HSE predicts that a (100)-oriented TaCo3 surface (space group I4/mmm) (3.6 Å film) (remark: doubtful: it includes the strain energy of another functional's geometry) has a surface energy of 2.0 J/m².

HISS+SOC gives a sheet of NbSiSe (space group P4/nmm) (2 layers) (remark: doubtful) a work function of 4.7 eV.

GGA-PBEsol predicts that Zn substituting for Ag in YAg2Al (space group Fm-3m) (1 in 32) (remark: doubtful: the k-mesh, or the interpolation on it, may be too coarse) has a density of states within about 0.4 eV of the Fermi level of 0.443 states/eV per atom.

r²SCAN predicts that the neutral Al vacancy (next to 6 Al, 6 Rh and 2 Ru) in RuRh3Al4 (space group Pmmm) (32-atom cell) has a density of states within about 0.4 eV of the Fermi level of 0.346 states/eV per atom.

r²SCAN predicts that a (11-20)-oriented Zr4CuC2N surface (space group R-3m) (4.9 Å film) has a density of states within about 0.2 eV of the Fermi level of 0.474 states/eV per atom.

r²SCAN gives a neutral S vacancy (next to 1 Sn and 2 Ta) in a sheet of TiSn2TaS8 (36-atom cell) a density of states within about 0.4 eV of the Fermi level of 0.270 states/eV per atom.

SevenNet-0 (machine-learned potential) gives a (111)-oriented L1₂-ordered Pd3Ag surface (11.3 Å film) a surface energy of 1.2 J/m².

HISS gives Cd at the In position in InSn (space group P-6m2) (1 in 18) (remark: doubtful) a density of states within about 0.4 eV of the Fermi level of 0.414 states/eV per atom.

rVV10 gives S at the O position (site 1 of 3) in LaB3O6 (space group C2/c) (1 in 36) a theoretical widest gap near the Fermi level of 3.970 eV and a theoretical gap between filled and empty levels of 3.970 eV.

r²SCAN gives CaAuAl (space group P31m) a lattice constant a of 7.196 Å and a lattice constant c of 4.276 Å.

r²SCAN gives the (100) surface of Hf2Au2In (space group P42/mnm) (11.2 Å film) a mean distance to the nearest neighbour of 2.806 Å, a distance between the film's outermost nuclei of 9.806 Å and a shortest distance between two atoms of 2.709 Å.

N12 gives Sc3Ru2Ga (space group P4/mmm) (remark: doubtful: it includes the strain energy of another functional's geometry) a formation energy of -0.6 eV per atom.

rVV10 predicts that Ge7SbSSe6Te (space group P1) (far pair) has a theoretical widest gap near the Fermi level of 0.492 eV and a theoretical gap between filled and empty levels of 0.000 eV.

HSE predicts that BaYb2NiO5 (space group Immm) (remark: 4f levels left out) has a theoretical band gap of 3.3 eV.

GGA-PBEsol gives K2TlFeO4 (space group I-4) (remark: not the ground state) an elastic constant C11 of 103.9 GPa, an elastic constant C12 of 38.39 GPa, an elastic constant C13 of 40.00 GPa, an elastic constant C33 of 36.23 GPa, an elastic constant C44 of 21.91 GPa and a largest spin moment on one atom of 3.739 μB.

MACE-MPA-0 (machine-learned potential) gives C at the N position (site 3 of 6) in In2Al2N3Sb (space group Pm) (1 in 12) a substitution energy of 2.1 eV.